Computed values

compound & space group & case & measured & theory & remark & result \\
\hline
GaAl2Sb3 & P3m1 & (11-20) surface, 8.8 Å film & - & DFT (PBE) & - & conduction band minimum below the vacuum level 4.00 eV \\
Ge3 Ir1 La1 & I4mm & Si incorporated on the Ge sublattice (Si$_{\mathrm{Ge}}$) (4-fold site), dopant: Si, 16.7% & - & r2SCAN meta-GGA & - & lattice parameter a 4.421 Å; cell length c 10.07 Å; avg. dopant–NN distance (4 neighbors) 2.538 Å; per-atom volume change ΔV/V$_0$ -1.462 % \\
H1 Na1 & Fm$\bar{3}$m & (001) surface plane, t$_{film}$ = 12.0 Å & - & r2SCAN meta-GGA & - & conduction band minimum below the vacuum level 0.56 eV \\
Ge5 Si1 Ta3 & C2 & neutral Ta-site vacancy (V$_{\mathrm{Ta}}$) (next to 9 Ge and 1 Si), periodic cell with 27 atoms & - & r2SCAN+D3(BJ) & - & density of electronic states g(E) within roughly 0.4 eV on either side of the Fermi level 0.313 states/eV per atom \\
ZrTiSi2 & P21/m & (100) surface, 5.1 Å film & - & r2SCAN meta-GGA & - & work function φ 3.71 eV \\
Ba3N & P-31m & neutral B interstitial, 24-atom cell, Ba-rich & - & DFT (PBE) & doubtful: it includes the strain energy of another functional's geometry & formation energy 0.42 eV \\
C2 Ge1 Si3 & Cc & - & - & HSE06 hybrid DFT & doubtful: the step to a band edge, which was taken from another method's bands, may not hold here & theoretical minimum vertical band gap 0.772 eV \\
As1 Ga3 N1 P1 & Cm & (010) surface plane, t$_{film}$ = 7.3 Å & - & DFT (PBEsol) & - & E$_{vac}$ − E$_{VBM}$ 5.37 eV \\
SnGe & P63mc & neutral Sn vacancy, 36-atom cell, Ge-rich & - & DFT (PBEsol) & - & formation energy 2.35 eV \\
alpha-ScHO$_2$ & - & neutral H-site vacancy (V$_{\mathrm{H}}$), periodic cell with 32 atoms & - & DFT-LDA & - & total magnetic moment per cell 1 μB; highest spin moment of any atom 0.552 μB \\
Ge4 Si1 Sn5 & Cm & Sb incorporated on the Sn sublattice (Sb$_{\mathrm{Sn}}$) (site 3 of 5), 1 in every 15 substituted & - & PBE+D3(BJ) & doubtful: it includes the strain energy of another functional's geometry & substitutional energy 0.34 eV \\
Ge3N4 & P31c & S substituting for N (site 3 of 4), 1 in 16 & - & DFT (PBEsol) & - & total magnetic moment per cell 0.944 μB; highest spin moment of any atom 0.234 μB \\
Sn3SiGe4 & P-43m & - & - & SevenNet-0 (machine-learned potential) & - & cell volume per atom 27.7 Å³/atom \\
Pt2 S2 Se4 Sn1 & C2 & two-dimensional crystal, 1 layer thick & - & PET-MAD-S 1.6+D3(BJ) (machine-learned potential) & - & cleaving energy 0.37 J/m2 \\
Ba2ReGeO6 & P-3m1 & - & - & rSCAN & - & highest spin moment of any atom 2.391 μB \\
GeCu2O4 & I-42m & (101) surface, 4.1 Å film & - & MACE-MPA-0 (machine-learned potential) & - & surface energy γ 0.44 J/m2 \\
rock-salt NaF & Fm-3m & Cl substituting for F, 1 in 16 & undoped NaF (NaCl structure, Fm-3m): band gap 11.6 eV & HSE06@PBE & - & theoretical maximum gap around the Fermi energy 7.519 eV; theoretical electronic gap between occupied and empty levels 7.519 eV \\
C1 Ge1 Sn2 & P3m1 & (11$\bar{2}$0) surface plane, t$_{film}$ = 5.9 Å & - & SevenNet-l3i5 (machine-learned potential) & - & surface energy γ 0.08 J/m2 \\
Lu1 O8 Sc1 Ta2 & Cm & - & - & DFT (PBE) & - & reciprocal of the direction-averaged inverse hole effective mass 8.710 m_e; mixing enthalpy with respect to C2/m LuTaO$_4$ and C2/m ScTaO$_4$ 8.010 meV/atom \\
MnP-type NiSi & - & (001) surface plane, t$_{film}$ = 14.0 Å & NiSi (Pnma): work function 4.82 eV & vdW-DF-C09 & - & work function φ 4.40 eV \\
Al2 Cl3 Ga2 P3 & - & slab cut parallel to the (100) plane, thickness ≈ 10 Å, indices referred to the ordered cell, As substituted for the outermost P & - & DFT (PBE) & - & E$_{vac}$ − E$_{VBM}$ 5.34 eV \\
Co1 Ni3 Si8 & Cmmm & Fe incorporated on the Ni sublattice (Fe$_{\mathrm{Ni}}$) (site 1 of 2), 1 in every 6 substituted & - & DFT (PBEsol) & - & lattice parameter a 7.557 Å; cell length b 10.69 Å; cell length c 3.779 Å; avg. dopant–NN distance (8 neighbors) 2.283 Å; per-atom volume change ΔV/V$_0$ -0.576 % \\
C1 N2 Ta4 & I4/mmm & - & - & TPSS & - & density of electronic states g(E) within roughly 0.4 eV on either side of the Fermi level 0.420 states/eV per atom \\
Ca1 H8 Mg3 & Immm & Au incorporated on the Mg sublattice (Au$_{\mathrm{Mg}}$) (site 1 of 2), 1 in every 6 substituted & - & r2SCAN+D3(BJ) & - & theoretical maximum gap around the Fermi energy 0.832 eV; theoretical electronic gap between occupied and empty levels 0.000 eV \\
WZ AlAs & - & (11$\bar{2}$0) surface plane, t$_{film}$ = 10.0 Å & bulk AlAs (F-43m): band gap 2.16 eV (298 K) & DFT (PBE) & - & theoretical E$_g$ 1.60 eV \\
Pb3 Se1 Te2 & Immm & (001) surface plane, t$_{film}$ = 13.4 Å & - & DFT (PBEsol) & - & mean distance to the closest neighbouring atom 3.010 Å; slab thickness d between the centres of the outermost atoms 11.52 Å; shortest nearest-neighbor distance 2.883 Å \\
Cu3 In3 Ti1 V1 & P4mm & neutral Ti-site vacancy (v$_{\mathrm{Ti}}$), relative to the pure elements, supercell of 32 atoms & - & DFT (PBEsol) & doubtful & formation energy 1.15 eV \\
Al1 As1 Ga1 Sb1 & I2$_1$2$_1$2$_1$ & - & - & DFT (PBE) & - & cell volume per atom 26.7 Å³/atom \\
Al2 Bi2 K1 Li1 O12 Ta2 & I4mm & - & - & DFT (PBE) & - & heat of formation -2.34 eV per atom \\
Ruddlesden-Popper Ba$_2$PbO$_4$ & I4/mmm & (001) surface plane, t$_{film}$ = 6.6 Å & - & HSE06@PBE & - & conduction band minimum below the vacuum level 2.06 eV \\
layered LiNbO$_2$ & - & - & - & HSE06 hybrid DFT & - & theoretical maximum gap around the Fermi energy 2.514 eV; theoretical electronic gap between occupied and empty levels 2.382 eV \\
C2 Ta1 V1 & I4$_1$/amd & - & - & DFT (PBEsol) & - & density of electronic states g(E) within roughly 0.4 eV on either side of the Fermi level 0.507 states/eV per atom \\